DFT results

At the PBEsol level, double perovskite CaBa$_2$TeO$_6$ (pressure: 12 GPa) (remark: doubtful) shows a harmonic average of the effective mass of holes over crystal directions of 1.341 mₑ.

According to PBEsol, HfGeSiO6 in P2 (remark: doubtful) has a harmonic average of the effective mass of holes over crystal directions of 2.471 mₑ.